Q: What does r²SCAN+rVV10 give for tetragonal Cs10Po4S (space group I4/m)?
A: The first-neighbor distance r(Cs–S) is 3.59 Å and the first-neighbor distance r(Cs–Po) is 3.87 Å.

Task: estimate the r²SCAN+rVV10 result for triclinic C9H15NO2 (space group P1).
Answer: calculated smallest direct gap 3.90 eV

Task: estimate the r²SCAN+U result for orthorhombic SrV2O4 (space group Pmmn).
Answer: first-neighbor distance r(V–O) 1.98 Å and first-neighbor distance r(Sr–O) 2.43 Å

Q: What does DFT-r2SCAN give for trigonal Mg7Pd2Ag (space group P3m1)?
A: The average atomic basin volume of magnesium from Bader analysis is 8.0 Å^3, the average atomic basin volume of palladium from Bader analysis is 49.5 Å^3 and the average atomic basin volume of silver from Bader analysis is 46.9 Å^3.

Q: What does r²SCAN+rVV10 give for Sn4AsTe2S (space group P2/m)?
A: The occupied S 3p band center relative to the Fermi level is -3.60 eV.

Task: estimate the DFT-r2SCAN result for monoclinic Hf2GaAl (space group P21/m).
Answer: 5d-projected electron count per Hf site in the occupied bands 3.1, occupied Hf 5d band center relative to the Fermi level -1.80 eV, 4s-projected electron count per Ga site in the occupied bands 1.0, occupied Ga 4s band center relative to the Fermi level -7.11 eV, 4p-projected electron count per Ga site in the occupied bands 2.4 and occupied Ga 4p band center relative to the Fermi level -3.05 eV

Task: estimate the DFT-r2SCAN result for Eu2V2O7 (space group C2/m).
Answer: electric field gradient Vzz at V 2.68 ×10²¹ V/m², quadrupole asymmetry parameter for vanadium 0.18, magnitude of the V quadrupole coupling constant 3.37 MHz and position of the highest-frequency peak in the vanadium NQR spectrum 0.719 MHz

Task: estimate the DFT-r2SCAN result for CaTi4Ir5 (space group P4/mmm).
Answer: free-carrier plasma energy without interband screening 3.76 eV, smallest eigenvalue of the unscreened plasma frequency tensor 3.48 eV, lowest plasmon frequency 12.18 eV, solar absorptance of an opaque sample 44 %, luminous transmittance T_lum for a 10 nm thin film 17 % and spectral extent of optical hyperbolicity 0.00 eV

Task: estimate the DFT-r2SCAN result for orthorhombic Y3MgRh2 (space group Ibam).
Answer: resistivity × MFP, worst axis 38.3 ×10⁻¹⁶ Ω m²

Task: estimate the DFT-r2SCAN result for tetragonal LaMgMnGe2 (space group I-4m2).
Answer: formation enthalpy -0.6 eV/atom

Task: estimate the DFT-r2SCAN result for orthorhombic LaPdZn2Si (space group Imm2).
Answer: calculated band gap Eg 0.0 eV

Task: estimate the DFT-r2SCAN result for tetragonal Ir2TiSn (space group I4/mmm).
Answer: free-carrier plasma energy without interband screening 2.83 eV, smallest eigenvalue of the unscreened plasma frequency tensor 1.91 eV, lowest plasmon frequency 15.22 eV, solar absorptance of an opaque sample 47 %, luminous transmittance T_lum for a 10 nm thin film 17 % and spectral extent of optical hyperbolicity 0.00 eV

Task: estimate the DFT-r2SCAN result for tetragonal Ca2MgIn9 (space group P4/mmm).
Answer: average atomic basin volume of calcium from Bader analysis 14.6 Å^3, average atomic basin volume of magnesium from Bader analysis 8.0 Å^3 and average atomic basin volume of indium from Bader analysis 29.5 Å^3

Task: estimate the DFT-r2SCAN result for orthorhombic ScHf2Zr (space group Imm2).
Answer: calculated band gap Eg 0.0 eV

Q: What does DFT-r2SCAN give for triclinic Ba2Al3O6F (space group P-1)?
A: The C44 is 42.6 GPa, the C55 is 46.2 GPa, the C66 is 45.7 GPa, the C14 is 2.4 GPa, the C15 is -2.2 GPa and the C16 is -0.2 GPa.

Q: What does r²SCAN+rVV10 give for rhombohedral Rb3Pu3SbSe8 (space group R-3m)?
A: The first-neighbor distance r(Sb–Se) is 2.88 Å, the first-neighbor distance r(Pu–Se) is 2.89 Å and the first-neighbor distance r(Rb–Se) is 3.42 Å.